{"formula": "KAlTe2", "sg": "I4/mcm, tetragonal", "xc": "r2SCAN meta-GGA", "electron-phonon coupling λ with 0.05 holes per atom in r2SCAN": 0.339, "logarithmic mean energy of the phonons that couple with 0.05 holes per atom in r2SCAN [meV]": 10.2, "superconducting temperature by anisotropic theory with 0.05 holes per atom in r2SCAN [K]": 0.1, "superconducting temperature with 0.05 holes per atom in r2SCAN [K]": 0.1}
{"formula": "AgCuCdSiTe4", "sg": "I-4", "xc": "r2SCAN meta-GGA", "electron-phonon coupling λ with 0.05 holes per atom in r2SCAN": 0.228, "logarithmic mean energy of the phonons that couple with 0.05 holes per atom in r2SCAN [meV]": 8.6, "superconducting temperature by anisotropic theory with 0.05 holes per atom in r2SCAN [K]": 0.0, "superconducting temperature with 0.05 holes per atom in r2SCAN [K]": 0.0}
{"formula": "Cu2CdSnTe2S2", "sg": "Fmm2, orthorhombic", "xc": "r2SCAN meta-GGA", "electron-phonon coupling λ with 0.05 holes per atom in r2SCAN": 0.159, "logarithmic mean energy of the phonons that couple with 0.05 holes per atom in r2SCAN [meV]": 9.0, "superconducting temperature by anisotropic theory with 0.05 holes per atom in r2SCAN [K]": 0.0, "superconducting temperature with 0.05 holes per atom in r2SCAN [K]": 0.0}
{"formula": "half-Heusler ErPdSb", "xc": "r2SCAN meta-GGA", "electron-phonon coupling λ with 0.05 holes per atom in r2SCAN": 0.107, "logarithmic mean energy of the phonons that couple with 0.05 holes per atom in r2SCAN [meV]": 14.3, "superconducting temperature by anisotropic theory with 0.05 holes per atom in r2SCAN [K]": 0.0, "superconducting temperature with 0.05 holes per atom in r2SCAN [K]": 0.0}